Simulation summary

1. MnGa2Se2S2 (space group C2): r2SCAN mean electron effective mass 1.50 m_e
2. monoclinic NH<sub>4</sub>VO(PO<sub>4</sub>)·H<sub>2</sub>O (space group No. 4): r2SCAN+U+rVV10 mean electron effective mass 32.00 m_e
3. monoclinic K<sub>3</sub>NbPb<sub>2</sub>S<sub>6</sub> (space group No. 12): r2SCAN+rVV10 mean electron effective mass 3.50 m_e
4. Rb₂KRhF₆ (space group I4/m): r2SCAN mean electron effective mass 4.30 m_e
5. orthorhombic KPuTe<sub>3</sub>Zn (space group No. 63): r2SCAN+rVV10 mean electron effective mass 4.30 m_e
6. M-fergusonite NbO<sub>4</sub>Tb: r2SCAN mean electron effective mass 1.80 m_e
7. orthorhombic CaGa<sub>4</sub>O<sub>8</sub>Sr (space group No. 44): r2SCAN mean electron effective mass 0.37 m_e
8. Bi₂AlCrO₆ (space group R3): r2SCAN+U mean electron effective mass 0.47 m_e